{"compound": "RuIrSi4", "space_group": "R-3m", "system": "keeping the RuCoSi4 lattice", "method": "DFT (PBE)", "mean density of states in a window of roughly ±0.2 eV centred on EF [states/eV per atom]": 0.366}
{"compound": "2H-InCuO2", "space_group": "P63/mmc", "system": "at 3 GPa", "method": "DFT (PBEsol)", "electron band mass [mₑ]": 0.45}